DFT results

Q: What does LAK on r2SCAN geometries give for an O atom (bonded to 1 In and 2 Ga; 2.99 Å from the defect) at interstitial H (charge +1; as a hydroxyl; nearest metals Ga at 2.4 Å, Zn at 2.6 Å, Ga at 3.2 Å, In at 3.2 Å and Ga at 3.4 Å) in low-density amorphous InGaZnO₄ (4.75 g/cm³) (remark: such values missed their lab check; a learned potential made the glass; includes a lasting rearrangement of the glass)?
A: The ¹⁷O NMR quadrupolar coupling parameter C_Q is 3.26 MHz.